When a Fe adatom on Rh(100) is calculated with r2SCAN+rVV10, the shortest distance to an Rh atom at the transition state of the lowest-barrier hop is 2.28 Å, the height above the topmost atom of the clean surface at the saddle point of the lowest-barrier hop is 1.78 Å, the Bader charge at the transition state for the most favourable hop is 0.55 e and the magnitude of the Hirshfeld atomic spin population N↑ − N↓ of the adatom at the easiest hop's saddle point is 3.65 μB.